DFT results

Task: estimate the rev-vdW-DF2 result for the NiSi(010) surface (Ni/Si-terminated) containing one Si_Ni defect at a depth of 5.0 Å (b < a < c setting).
Answer: Si height above the topmost atoms of the clean surface -4.92 angstrom, off-center displacement of Si 0.07 angstrom, Si–Si separation to the closest silicon atom 2.43 angstrom, shortest d(Si–Ni) 2.56 angstrom, Bader charge on Si 0.12 e and largest shift in a host atom's position 0.20 angstrom

Task: estimate the rev-vdW-DF2 result for the atomic Si adsorbate on the Al-terminated RuAl (100) facet (Si areal density 1.4 nm⁻², minimum-energy site).
Answer: Si height above the topmost atoms of the clean surface 1.61 angstrom, shortest d(Si–Al) 2.56 angstrom, shortest d(Si–Ru) 2.99 angstrom and Bader charge on Si -1.49 e

Q: What does rev-vdW-DF2 give for Si in place of one W atom 5.1 Å below the Si-terminated tetragonal WSi2(112) surface?
A: The Si height above the topmost atoms of the clean surface is -4.77 angstrom, the off-center displacement of Si is 0.39 angstrom, the Si–Si separation to the closest silicon atom is 2.49 angstrom, the shortest d(Si–W) is 2.90 angstrom, the Bader charge on Si is 0.01 e and the largest shift in a host atom's position is 0.29 angstrom.

Q: What does rev-vdW-DF2 give for a single Si-for-Al substitution in the surface plane of IrAl(110) with mixed Al/Ir termination?
A: The Si height above the topmost atoms of the clean surface is -0.09 angstrom, the off-center displacement of Si is 0.09 angstrom, the shortest d(Si–Ir) is 2.54 angstrom, the shortest d(Si–Al) is 3.06 angstrom, the Bader charge on Si is 0.73 e and the largest shift in a host atom's position is 0.08 angstrom.

Task: estimate the rev-vdW-DF2 result for substitutional Si at a site 0.7 Å below the Mo(111) surface.
Answer: Si height above the topmost atoms of the clean surface -0.74 angstrom, off-center displacement of Si 0.01 angstrom, shortest d(Si–Mo) 2.67 angstrom, Bader charge on Si -0.52 e and largest shift in a host atom's position 0.06 angstrom

Q: What does rev-vdW-DF2 give for Si in place of one Rh atom in the top plane of the Rh(100) surface?
A: The Si height above the topmost atoms of the clean surface is -0.16 angstrom, the off-center displacement of Si is 0.16 angstrom, the shortest d(Si–Rh) is 2.54 angstrom, the Bader charge on Si is 0.54 e and the largest shift in a host atom's position is 0.05 angstrom.

Task: estimate the rev-vdW-DF2 result for substitutional Si at a site 4.4 Å below the W(110) surface.
Answer: Si height above the topmost atoms of the clean surface -4.49 angstrom, off-center displacement of Si 0.08 angstrom, shortest d(Si–W) 2.70 angstrom, Bader charge on Si -0.27 e and largest shift in a host atom's position 0.05 angstrom

Q: What does rev-vdW-DF2 give for atomic silicon adsorbed on the Al–Ni-terminated (110) surface of NiAl (Si areal density 1.4 nm⁻², minimum-energy site)?
A: The Si height above the topmost atoms of the clean surface is 1.64 angstrom, the shortest d(Si–Ni) is 2.27 angstrom, the shortest d(Si–Al) is 2.68 angstrom and the Bader charge on Si is -0.11 e.